Compound, Case, Functional, Remark, Result
a free-standing (111) film of 3 cation layers cut from polar orthorhombic (Pca21) ZrO2, "polar axis c, with 4 H2O taken up on each face and 1 × (H⁺ taken off on the positive face and H⁺ added on the negative face) per 46 Å² cell", r2SCAN+rVV10, not checked against measurements; some molecules are loosely bound and turn easily; sensitive to the arrangement of H, "vacuum level at the polarization's positive face minus that at its negative face 0.59 eV; change in ionisation energy from the bare film (from the bulk band edge, mean of both faces) -1.49 eV"
vacuum-separated HfO2 (101) slab containing 8 cation planes and constructed from the non-centrosymmetric orthorhombic structure (space group Pca2_1), "polar c axis, coverage of 1 NH3 per 36 Å² on each face", r2SCAN on r2SCAN+rVV10 geometries, not checked against measurements; it may have no barrier to the lower form; sensitive to the arrangement of H; only metastable, vacuum level at the polarization's positive face minus that at its negative face -2.25 eV
vacuum-separated Hf0.5Zr0.5O2 (001) slab containing 8 cation planes and constructed from the non-centrosymmetric orthorhombic structure (space group Pca2_1), "polarization along the c axis, alternating Hf/Zr layers, per 26 Å² surface cell: 2 adsorbed H2O per side, 1 H⁺ moved from the positive to the negative side", r2SCAN+rVV10, not checked against measurements; sensitive to the arrangement of H, vacuum level at the polarization's positive face minus that at its negative face 0.69 eV